compound & symmetry & case & theory & remark & surface energy σ [J m-2] \\
\hline
(001)-oriented tetragonal Sc2TiNbGe2 surface & P-4m2 & slab thickness = 14.6 Å & r²SCAN+SOC & - & 1.01 \\
(110)-oriented tetragonal ScPt2Zn surface & P4/mmm & slab thickness = 9.3 Å & HSEsol & doubtful: it includes the strain energy of another functional's geometry & 1.37 \\
(010)-oriented orthorhombic Au2ZnAl2 surface & Pmmn & slab thickness = 4.3 Å & PET-OMat-S (machine-learned potential) & - & 0.78 \\
(100)-oriented monoclinic La3PdZn surface & C2/m & slab thickness = 8.2 Å & HSE06 hybrid DFT & doubtful: it includes the strain energy of another functional's geometry & 0.86 \\
(11-20)-oriented rhombohedral LaTlSeTe surface & R3m & slab thickness = 6.7 Å & rSCAN & doubtful: it includes the strain energy of another functional's geometry & 0.58 \\
W3Cr & Fm-3m & (110) surface, 4.4 Å film & vdW-DF-cx & doubtful: it includes the strain energy of another functional's geometry & 3.60 \\
(101)-oriented tetragonal Ca5Pd4Au surface & P4/mmm & slab thickness = 13.7 Å & HISS & doubtful: it includes the strain energy of another functional's geometry & 1.11 \\
(10-10)-oriented hexagonal Hf2Zr7 surface & P-62m & slab thickness = 22.4 Å & PET-OMat-S (machine-learned potential) & - & 1.73 \\
(001)-oriented tetragonal CaMn4Ge6 surface & I-42m & slab thickness = 13.1 Å & r2SCAN meta-GGA & doubtful & 0.77 \\
(11-20)-oriented rhombohedral SrZnO2 surface & R-3m & slab thickness = 5.7 Å & MACE-MPA-0+D3(BJ) (machine-learned potential) & - & 0.81 \\
(110)-oriented tetragonal YSc4 surface & I4/m & slab thickness = 10.4 Å & PET-OMAD-S (machine-learned potential) & - & 1.34 \\
FeRh2Al3 & P4/mmm & (110) surface, 8.3 Å film & r2SCAN meta-GGA & doubtful: it includes the strain energy of another functional's geometry & 2.07 \\
Sr2NiO3Cl & P4/nmm & (100) surface, 7.6 Å film & HSE06 hybrid DFT & doubtful: it includes the strain energy of another functional's geometry & 0.67 \\
(100)-oriented orthorhombic Mg2Zn3S5 surface & Imm2 & slab thickness = 5.8 Å & HISS & doubtful: it includes the strain energy of another functional's geometry & 0.60 \\
(010)-oriented orthorhombic In5PAs4 surface & Imm2 & slab thickness = 10.7 Å & r2SCAN meta-GGA & - & 0.59 \\
(100)-oriented tetragonal Ta4NbGe3 surface & I4/mcm & slab thickness = 10.1 Å & HSE06 hybrid DFT & doubtful: it includes the strain energy of another functional's geometry & 2.70 \\